{"compound": "Al2MgN4Si", "space_group": "Pmn2_1", "method": "HSE06", "calculated direct gap Eg^dir [eV]": 5.81}
{"compound": "SSeZr", "space_group": "P2_1/m", "method": "HSE06", "calculated direct gap Eg^dir [eV]": 1.50}
{"compound": "Sr2TiO(AsO4)2", "space_group": "P21/c", "method": "HSE06", "calculated direct gap Eg^dir [eV]": 5.01, "D_calc [g/cm3]": 4.64, "energy relative to competing phases [meV/atom]": -10}
{"compound": "As4CdGa2Ge", "space_group": "I-42m", "method": "HSE06", "calculated direct gap Eg^dir [eV]": 0.91, "bandgap calculated with spin–orbit coupling (SOC) [eV]": 0.80}
{"compound": "AlBi2BrCl4Se2", "space_group": "P-1", "method": "HSE06", "calculated direct gap Eg^dir [eV]": 2.33}
{"compound": "O6Si2Zr", "space_group": "C2/c", "method": "HSE06", "calculated direct gap Eg^dir [eV]": 6.88}
{"compound": "AsCdGaS", "space_group": "Pca2_1", "method": "HSE06+D3", "calculated direct gap Eg^dir [eV]": 1.83, "D_calc [g/cm3]": 5.19, "energy relative to competing phases [meV/atom]": 21}
{"compound": "Cl4ITl", "space_group": "I4/mcm", "method": "HSE06", "calculated direct gap Eg^dir [eV]": 2.78}
{"compound": "CrN2", "space_group": "P6_3/mmc", "method": "HSE06", "calculated direct gap Eg^dir [eV]": 0.72}
{"compound": "B2La3N5", "space_group": "P2_1/c", "method": "r²SCAN", "calculated direct gap Eg^dir [eV]": 1.52}
{"compound": "Se3Zr", "space_group": "P2_1/m", "method": "r2SCAN+rVV10", "calculated direct gap Eg^dir [eV]": 0.90}
{"compound": "Cu2ZnSiTe2S2", "space_group": "C2", "method": "HSE06", "calculated direct gap Eg^dir [eV]": 1.80, "D_calc [g/cm3]": 5.04, "energy relative to competing phases [meV/atom]": 44}